{"formula": "C₃₂H₁₆F₁₂N₆O₄S₈Zn", "sg": "P1̄", "xc": "r2SCAN+rVV10", "nearest-neighbour C–H distance [Å]": 1.08, "nearest-neighbour C–O distance [Å]": 1.25, "nearest-neighbour C–N distance [Å]": 1.30, "C–C nearest-neighbor distance [Å]": 1.34, "nearest-neighbour C–F distance [Å]": 1.34, "nearest-neighbour C–S distance [Å]": 1.71}